crystal  symmetry  case  functional  remark  result
Nb₆SrO₁₆  Amm2, No. 38  -  HSE06  -  formation enthalpy -2.8 eV per atom
AgZnInTe3  I-42d  temperature: 300  PBEsol  -  lattice thermal conductivity κ_l parallel to c at room temperature from Boltzmann transport calculations with the PBEsol functional 2.41 W/m-K
CaPr2Sn2  P4/mbm  (211) surface  r2SCAN  -  surface energy per unit area 0.9 J/m2
Ca3Rh2Bi3  P4/mmm  -  r2SCAN+rVV10  the magnetic order is undecided  net spin moment 0.1 μB/atom
YGaN2  Pmc21  -  HSE06  -  average volume per atom 14 Å3/atom
Ga₈CoSc₂(113) surface  P4/mmm, No. 123  non-spin-polarized  r2SCAN  -  surface energy per unit area 1.1 J/m2
GaLaGeH  P3m1, No. 156  -  r2SCAN+rVV10  -  formation enthalpy -0.6 eV per atom
ScAgRb₂F₆  Fm3̄m, No. 225  -  r2SCAN  -  calculated VBM–CBM gap 3.8 eV
ordered ZnGe₀.₅Si₀.₅N₂(101) surface  P2₁, No. 4  -  r2SCAN  -  surface energy per unit area 1.9 J/m2
Nb₃HfC₄  R3̄m, No. 166  -  r2SCAN, harmonic  -  softest optical mode frequency at the Γ point (r2SCAN, negative for an unstable mode) 115 cm⁻¹; highest optical phonon frequency at the Gamma point calculated with r2SCAN without LO/TO splitting 683 cm⁻¹; min. cell-doubling phonon freq. (r2SCAN, imaginary as negative) 70 cm⁻¹; max. imag. phonon freq. (r2SCAN, listed as negative, 0 if none) 0 cm⁻¹; max. phonon freq. (r2SCAN) 683 cm⁻¹; r²SCAN mean phonon frequency 374 cm⁻¹
WC-type HfS  P-6m2  -  r2SCAN+rVV10  -  majority-minus-minority spin polarisation of the current 0.00 %; root-mean-square Fermi speed ⟨v_F²⟩^(1/2) 3.40 10⁵ m/s; lowest plasma frequency ω_p along any direction 0.91 eV; ρλ 202.3 10⁻¹⁶ Ω m²; (ρλ)_min (best transport axis) 176.7 10⁻¹⁶ Ω m²; resistivity × electron MFP, worst axis 218.2 10⁻¹⁶ Ω m²
FeSrP₂O₇  P2₁/c, No. 14  -  r2SCAN+U  -  compression modulus 70 GPa
Ni₁₆Mn₆As₇  Fm3̄m, No. 225  -  r2SCAN  the magnetic order is undecided  largest local moment 3.93 Bohr magnetons; saturation magnetization 0.84 T; abs((N_↑ − N_↓)/(N_↑ + N_↓)) at E_F 39 %; energy change from FM to the most stable non-FM ordering 3 meV per magnetic atom
CuMn₂P₂O₈  P1̄, No. 2  -  r2SCAN+U  -  formation enthalpy -2.2 eV per atom
Al₅Cu₅Sr₂  Cmmm, No. 65  spin-orbit: if heavy  r2SCAN  -  ρ(300 K) for 8 nm × 8 nm wire (r2SCAN, SOC-corrected where applicable) 24.7 uOhm cm
half-Heusler NiScSb  F4̄3m, No. 216  -  AMSET without the carriers' screening of phonons (r2SCAN's bands fitted to HSE06's, with spin-orbit coupling)  -  ratio of POP to total scattering rate for electrons in the pristine crystal at T = 600 K 97 %; AMSET n-type PF_best/PF_worst at 600 K and the optimal doping for the best axis 1.0; maximum n-type power factor along the best axis at 600 K (AMSET) 101.8 μW/(cm K²); electrical conductivity at an electron concentration of 10¹⁹ cm⁻³ and 600 K (AMSET) 122 S/cm; μ_e (n = 10¹⁹ cm⁻³, 600 K, AMSET) 64 cm2/V·s
AlCu₂BS₄  I4̄, No. 82  -  derived from AMSET without the carriers' screening of phonons (r2SCAN's bands fitted to HSE06's, with spin-orbit coupling), and from the phonons' Boltzmann equation (r2SCAN)  -  maximum n-type thermoelectric figure of merit at 600 K (κ_L scaled from 300 K) 0.146
Mg4GeSi  R-3m  -  AMSET without the carriers' screening of phonons (r2SCAN's bands fitted to HSE06's, with spin-orbit coupling)  -  POP share of the total hole scattering rate at room temperature (pure crystal) 92 %; p-type power factor anisotropy at room temperature (AMSET, best-axis peak over worst-axis value at the same doping) 1.0; AMSET best-axis power factor S²σ at optimal hole doping at room temperature 30.5 μW/(cm K²); p-type conductivity at p = 10¹⁹ cm⁻³ and 300 K (AMSET) 148 S/cm; μ_h (p = 10¹⁹ cm⁻³, 300 K, AMSET) 92 cm2/V·s
MgTl₂SiTe₄  I4̄2m, No. 121  -  AMSET without the carriers' screening of phonons (r2SCAN's bands fitted to HSE06's, with spin-orbit coupling)  -  POP share of the total hole scattering rate at 900 K (pure crystal) 96 %; p-type power factor anisotropy at 900 K (AMSET, best-axis peak over worst-axis value at the same doping) 1.4; AMSET best-axis power factor S²σ at optimal hole doping at 900 K 4.3 μW/(cm K²); p-type conductivity at p = 10¹⁹ cm⁻³ and 900 K (AMSET) 5 S/cm; μ_h (p = 10¹⁹ cm⁻³, 900 K, AMSET) 3 cm2/V·s
GaZrHf₂C  Cmcm, No. 63  -  the Boltzmann equation for a metal (on r2SCAN's electron-phonon coupling, with PBEsol's spin-orbit correction)  -  electron MFP at room temperature (r²SCAN, incl. SOC correction if any) 4.7 nm; phonon-limited electrical resistivity at room temperature 31.01 uOhm cm; ρ(300 K) for 8 nm × 8 nm wire (r2SCAN, SOC-corrected where applicable) 21.0 uOhm cm; Drude relaxation time at room temperature (r2SCAN, with any spin-orbit correction) 9.6 fs; resistivity anisotropy ρ_max/ρ_min (r2SCAN, with any spin-orbit correction) 3.70; phonon-limited resistivity at room temperature along the most conductive direction (r2SCAN, with any spin-orbit correction) 16.12 uOhm cm
Au₂Hf(211) surface  I4/mmm, No. 139  -  r2SCAN  -  E_vac − E_F 4.6 eV
Mn₂WB₄  Immm, No. 71  -  r2SCAN  -  formation enthalpy -0.4 eV per atom
Zr₃Te₄S₂  C2/m, No. 12  temperature: 300, mass of: S, mass: 127.6  Boltzmann equation in r2SCAN+rVV10, with S's mass set to 127.6  -  mean relative phonon linewidth at room temperature (BTE, r2SCAN, one element's mass changed) 1.60 %; off-diagonal share of the phonon thermal conductivity at room temperature from r2SCAN Boltzmann transport with one atomic species assigned a different mass 3.00 %; four-phonon scattering fraction for heat-carrying modes at room temperature from the Boltzmann transport equation with r2SCAN and an altered atomic mass for one element 6.0 %; mean free path Λ_50 at which the normalized cumulative κ_lat reaches 0.5 (r²SCAN BTE, one element's mass modified, T = 300 K) 41.3 nm
Sn₂Cd₁₅Sr₂  R3̄m, No. 166  -  r2SCAN  -  average volume per atom 24 Å3/atom